{"compound": "V3Cr6Mo3Ge4", "space_group": "No. 1", "method": "DFT-HSE06", "remark": "doubtful: it includes the strain energy of another functional's geometry", "E_mix (ref. Cr3Mo3Ge2 and V3Cr3Ge2, both R32) [meV atom⁻¹]": -2.327}